DFT results

DFT (LDA) run on tetragonal ScHfAl (P4/nmm, No. 129) finished: calculated band-gap energy = 0.00 eV
rev-vdW-DF2 run on rhombohedral BaPb2I6 (R-3m, No. 166) (remark: doubtful: it includes the strain energy of another functional's geometry) finished: heat of formation = -1.31 eV/atom
hybrid DFT (HSE06) run on monoclinic CaY3Pt4Mg2 (C2, No. 5) finished: electronic DOS in a window of about ±0.2 eV centered on the Fermi energy = 0.469 states/eV per atom
DFT (r2SCAN) run on zinc-blende GaN (F-43m, No. 216) finished: calculated band-gap energy = 2.17 eV [observed: band gap = 3.28 eV (zincblende, 0 K)]